DFT (r2SCAN) gives CsRb2MgBr5 (Immm) a longest center-to-vertex distance in the Cs coordination polyhedron of 3.970 Å.